Calculated properties

LAK on r²SCAN geometries run on amorphous Ga-Zn oxide (Ga:Zn = 1:5), Zn atom (with a share of the trapped electrons; neighbours O at 1.92, 2.06 and 2.15 Å; nearest metal Zn at 2.45 Å; 2.76 Å from the defect) at interstitial H (charge -1; as a hydroxyl; nearest metals Zn at 2.5 Å, Zn at 2.6 Å, Zn at 2.7 Å, Zn at 2.8 Å and Zn at 2.9 Å) (remark: such values missed their lab check; a learned potential made the glass; metals trap two of the electrons, and in HSE06 such forms are almost never as stable as charge +1; includes a lasting rearrangement of the glass) finished: quadrupole coupling C_Q of ⁶⁷Zn = -27.3 MHz, field-gradient asymmetry η = 0.53
HSE06 on r²SCAN geometries run on amorphous In-Zn oxide (In:Zn = 1:2), Zn atom (bonded to 5 O; 2.81 Å from the defect) at interstitial H (charge -1; as H on metal; nearest metals In at 1.9 Å, In at 2.0 Å, Zn at 2.8 Å, In at 2.9 Å and Zn at 3.1 Å) (remark: such values missed their lab check; a learned potential made the glass; usually not the lowest form at this charge) finished: quadrupole coupling C_Q of ⁶⁷Zn = 16.1 MHz